DFT results

Compound & Space group & System & Method & Remark & Result \\
\hline
β-Si3N4 & P63/m & Hf on Si's site next to Hf on Si's site, charge -1, spin 1/2, about C1 symmetry, nucleus: Si with 4 N at 1.67 to 1.77 Å, 3.07 Å from the atom with the most spin & r2SCAN on HSE06 geometries & the isotropic part lacks core polarization & isotropic ²⁹Si hyperfine coupling a -21.0 MHz; axial ²⁹Si hyperfine coupling b (A∥ = a + 2b) -1.90 MHz \\
SiCl$_2$I$_2$(ads) on HfSi(210) (Si-term., b < c < a) & - & - & optB88-vdW//rev-vdW-DF2 & the same calculation in rev-vdW-DF2 missed its lab check on binding energies; a pose with a barely broken bond is lower; some starts fell apart, so it may be short-lived & harmonic free energy of adsorption at 10 Pa (200 °C) -1.09 eV; harmonic free energy of adsorption at 10 Pa (300 °C) -0.82 eV; harmonic free energy of adsorption at 10 Pa (400 °C) -0.56 eV \\
gaseous La(OEt)3 & - & name: triethoxolanthanum & ωB97M-V without VV10//ωB97X-D3(BJ) & - & dipole moment 2.73 D \\
bare NiO(100) & - & reaction Ni* + 2 HCl(g) + NH3(g) → Ni vacancy holding 2 H + NiCl2(NH3)(g) at a top Ni atom (originally bonded to 5 O), 1.38 nm² cell & rev-vdW-DF2//r2SCAN+rVV10 & not checked against measurements & overall reaction energy per atom removed -0.87 eV \\
interstitial H in non-crystalline Ga-Zn oxide of metal ratio Ga:Zn = 1:5 & - & 150-atom sample no. 2 & r2SCAN + transition-state theory & a learned potential made the glass; the activation energy is too high, to judge by measurements & activation energy of the defect's diffusivity (charge +1, 100 to 400 °C) 1.53 eV; log10 of the diffusivity's Arrhenius prefactor in cm²/s (charge +1, 100 to 400 °C) -0.7 \\
clean AlN(10$\bar{1}$0) & - & Si atom (in H2ISi; bonded to 2 H and I, and to N of the surface) of reacted SiH2I2 (split into H2ISi (on Al and N) and I (on Al)), coverage 1.08 per nm² & HSE06 ΔSCF on r2SCAN+rVV10 geometries & not checked against measurements; other products may be lower & core-level Si 2p3/2 binding-energy shift (relative to Si bonded to 2 H and 2 I in gaseous SiH2I2) -1.63 eV \\
hydroxylated monoclinic ZrO2(-111), with 4.5 bridging OH per nm² & - & C atom (bonded to H, 2 C and Ru; one of 5 alike) of intact adsorbed RuCpEt(CO)2, coverage 0.75 per nm² & r2SCAN on r2SCAN+rVV10 geometries & - & Bader charge of C (ground state) -0.21 e; Bader charge of C (with the core hole, counting its charge) -1.23 e; adsorbate's gain of Bader electrons with the core hole (which overstates the charge transfer) 0.08; range of the initial-state C 1s shifts over the like atoms (highest less lowest) 0.34 eV \\
a-GaZnO (Ga:Zn = 5:1) & - & O atom (bonded to 3 Ga; 3.39 Å from the defect) at an O vacancy holding two H (charge 0; as two H on metals; the missing O was bonded to 3 Ga; nearest metals Ga at 1.9 Å, Ga at 2.1 Å, Ga at 2.6 Å, Ga at 3.0 Å and Ga at 3.4 Å) & r²SCAN & such values missed their lab check; a learned potential made the glass & quadrupole coupling C_Q of ¹⁷O 2.30 MHz; field-gradient asymmetry η 0.53 \\
reaction Ir(CH2CHCHCH2)(Cp)* → Ir(cyclo[CCHCHCHCH])(CH2CHCHCH2)* + H* on Ir(111) precovered with 5.6 NH per nm² & - & 1.61 nm² cell & optB88-vdW//rev-vdW-DF2 & the same calculation in rev-vdW-DF2 missed its lab check on clean surfaces' barriers; the layer has a lower arrangement that the search missed; counts from the reactant's rearranged layer; the top may be too high, as its layer is in a higher form than the reactant's; the search may have missed a lower arrangement of the layer; any barrier to entering the layer is left out & energy of the transition state relative to the gas-phase reactant -0.27 eV \\
a shorted capacitor of tetragonal (P4mm) PbTiO3 (001) between VN(001) electrodes & - & 16 cation planes thick, ending in TiO2 below and PbO above, rock-salt VN strained to fit the film, abrupt single-domain model, polarized away from the top interface, at the interface that the polarization points toward & r2SCAN+rVV10 & not checked against measurements; the electrode is strained by up to 5.3% & distance from the film's outermost cations to the electrode's first plane 1.97 Å; buckling of the electrode's first plane 0.23 Å; Bader charge of the nearer half of the electrode -0.18 e/nm²; mean Bader charge of the film's outermost O -1.27 e; greatest height of the film's O beyond its outermost cations -0.14 Å \\
the reaction NiCl2* + Al* → AlCl* + NiCl* on Al/Ni-terminated NiAl(110) precovered with 12.8 Al per nm² & - & 0.94 nm² cell & optB88-vdW//rev-vdW-DF2 & the same calculation in rev-vdW-DF2 missed its lab check on clean surfaces' barriers; it may split as it lands; the surface itself rearranges; the barrier may be too low, as DFT didn't follow the whole path; a lower minimum lies just before the saddle; DFT didn't follow the whole path; the top lies below the separated reactants or products & activation barrier from the separately adsorbed reactants -0.11 eV \\
an N vacancy near the interface of Si3N4 on Si(111) & - & 4.5 Å into the amorphous Si3N4 from interface 1, at a site bonded to 3 Si & HSE06 & one site in one model; shallow levels aren't counted & stable charge with the Fermi level at the VBM of Si 1 e; stable charge with the Fermi level at the CBM of Si -1 e \\
Ni(111) surface, no adsorbates or surface termination groups & - & reaction SiH2Cl2 → SiH2Cl* + Cl* (dissociative adsorption), 0.83 nm² cell & r2SCAN+rVV10 & not checked against measurements & reaction energy (from the separated reactants to the product) -2.59 eV \\
the reaction Zr(N(CH3)2)* → Zr* + N(CH3)2* on Al-terminated D023-ZrAl3(110) & - & - & RPBE//rev-vdW-DF2 & the barrier may be too low, as DFT didn't follow the whole path; an earlier saddle may be higher & activation barrier from the adsorbed reactant 1.26 eV \\
monoclinic (P21/c) HfO2 with Ti on 12.5% of the cation sites & - & clamped to the polar phase's (111) plane at -2% biaxial strain, in its own lowest orientation, one quasi-random Hf28Ti4O64 cell & r2SCAN+rVV10 & not checked against measurements; the monoclinic phase is strongly distorted & energy relative to the polar Pca21 film -4.6 meV per formula unit \\
CH$_3$ adsorbed on Rh(111) precovered with hexafluoroacetylacetonate at 1.3 per nm² & - & 1.57 nm² cell, hfac: hexafluoroacetylacetonate & r2SCAN+rVV10//rev-vdW-DF2 & the same calculation in rev-vdW-DF2 missed its lab check on clean surfaces; the slab's lower magnetic state isn't used; the clean surface's cell may differ in width & change in adsorption energy from the clean surface (positive if weaker) -0.11 eV \\